Computed values

m-Hf0.5Zr0.5O2 (100) slab in vacuum (P21/c, 7 cation layers), Hf and Zr in alternate planes, bare by r2SCAN+rVV10 (remark: not checked against measurements) => surface stress component parallel to the 5.21 Å lattice vector (positive = tensile) 1.88 N/m, surface stress perpendicular to the 5.21 Å cell edge (tensile positive) 1.57 N/m, magnitude of the surface stress fxy (x along the 5.21 Å cell edge) 2.63 N/m
a free-standing (001) film of 6 cation layers cut from antipolar orthorhombic (Pbca) HfO2, indexed on a 10.0 × 5.2 × 5.0 Å cell, bare by r2SCAN+rVV10 (remark: not checked against measurements) => surface stress component parallel to the 5.21 Å lattice vector (positive = tensile) -1.18 N/m, surface stress perpendicular to the 5.21 Å cell edge (tensile positive) 1.34 N/m, magnitude of the surface stress fxy (x along the 5.21 Å cell edge) 0.01 N/m